Simulation summary

- FeYGe2 (#63): DFT (r2SCAN) mean atomic volume 17.8 Å³/atom
- AlGa3Se3S (#156), under 1.5 GPa pressure: r2SCAN+D3(BJ) mean atomic volume 22.8 Å³/atom
- SnAlCuSe4 (#82): hybrid DFT (HSE06) mean atomic volume 25.3 Å³/atom
- Al2Ga2Lu3N7 (#160): hybrid DFT (HSE06) mean atomic volume 10.8 Å³/atom